formula, symmetry, system, functional, remark, result
trigonal lanthanum silver oxysulfide (LaAgOS), "P3m1, no. 156", (0001) in-plane biaxial strain of +1.6%, HSE06@PBE, -, calculated minimum direct band gap 1.406 eV
IrMoO4, Cmmm, at 20 GPa, PET-OMat-S (machine-learned potential), not the ground state, volume per atom 10.6 A^3/atom